Within DFT (r2SCAN), ScAu2In (Fm-3m) is found to have a D_calc of 12.02 g cm⁻³, a decomposition energy ΔE_d (compound minus competing phases) of 17 meV/atom, an E_coh per atom of 4.00 eV/atom and a density of states at the Fermi energy of 0.43 per eV per atom.